First-principles data

| compound | system | theory | result |
|---|---|---|---|
| transition state of the gas-phase reaction Al(CH3CH(CH3)O)(CH3)2 + Si(OH)(NH2)3 → Al(CH3CH(CH3)O)(OSi(NH2)3)(CH3) + CH4 | singlet path; second reactant: a molecular model of a silanol on nitride; surface modeled: silicon nitride | ωB97X-D3(BJ) | r_H–C (forming bond) 1.48 Å; Mayer bond order between the bond-forming H and C atoms 0.40 |
| saddle point of the gas-phase Zn(C2H5)2 + HN(CH3)2 → Zn(N(CH3)2)(C2H5) + C2H6 protolysis step | singlet path | ωB97X-D3(BJ) | r_H–C (forming bond) 1.45 Å; Mayer bond order between the bond-forming H and C atoms 0.49 |
| transition state of the gas-phase reaction Hf(CH3O)(MeCp)2(CH3) + cyclo[NHSiH2NHSiH2] → Hf(cyclo[NSiH2NHSiH2])(CH3O)(MeCp)(CH3) + MeCpH | singlet path; second reactant: a molecular model of a silazane ring of two Si; surface modeled: silicon nitride; MeCpH: 1-methylcyclopentadiene | ωB97X-D3(BJ) | r_H–C (forming bond) 1.37 Å; Mayer bond order between the bond-forming H and C atoms 0.55 |
| the transition state of the gas-phase silylation Ta(CH3)3Cl2 + SiH4 → Ta(SiH3)(CH3)2Cl2 + CH4 | singlet path | ωB97X-D3(BJ) | r_H–C (forming bond) 1.50 Å; Mayer bond order between the bond-forming H and C atoms 0.31 |
| intermediate of the gas-phase silylation Ru(EtCp)2 + SiH4 → Ru(EtCp)(SiH3) + EtCpH | singlet, whose only reacting bonds are the old Ru-C and the new Ru-Si; EtCpH: 1-ethylcyclopentadiene | ωB97X-D3(BJ) | distance between the H and C atoms that become bonded in the reaction 2.67 Å; Mayer bond index of the H-C bond that the reaction creates 0.02 |
| gas-phase reaction Ru(EtCp)(dmpd) + Si(NH2)4 → Ru(NHSi(NH2)3)(dmpd) + EtCpH | second reactant: a molecular model of an amino group; surface modeled: silicon nitride; EtCpH: 1-ethylcyclopentadiene, dmpd: 2,4-dimethylpentadienyl | ωB97X-D3(BJ) | r(H–C) for the bond formed in the second product 1.11 Å; Mayer bond order of the second product's new hydrogen–carbon bond 0.92 |
| the product complex of the gas-phase silylation Ru(C2H5)Cp(CO)2 + SiH4 → Ru(C2H5)(SiH3)(CO)2 + CpH | singlet | ωB97X-D3(BJ) | distance between the H and C atoms that become bonded in the reaction 1.10 Å; Mayer bond index of the H-C bond that the reaction creates 0.96 |
| pre-reaction complex of the gas-phase addition MoO2I2 + HCHO → Mo(HCOO)(OH)I2 | singlet | ωB97X-D3(BJ) | length of the H–C bond that is cleaved in the reaction 1.11 Å; MBO(H–C) for the bond broken during the reaction 0.93; distance between the H and O atoms that become bonded in the reaction 2.42 Å; Mayer bond index of the H-O bond that the reaction creates 0.00; distance between the C and O atoms that become bonded in the reaction 4.99 Å; Mayer bond index of the C-O bond that the reaction creates 0.00 |
| the reactant complex of the gas-phase reaction Hf(CH3)2Cp2 + HOSiH2OSiH2OH → Hf(OSiH2OSiH2OH)(CH3)Cp2 + CH4 | singlet; second reactant: a molecular model of a pair of neighbouring silanols; surface modeled: silica | ωB97X-D3(BJ) | distance between the H and C atoms that become bonded in the reaction 2.08 Å; Mayer bond index of the H-C bond that the reaction creates 0.11 |